Compound  Space group  Functional  Density [g/cm³]  Energy above competing phases [meV/atom]  Cohesive energy [eV/atom]
KCuCO3  Ibca  r²SCAN  3.37  16  4.94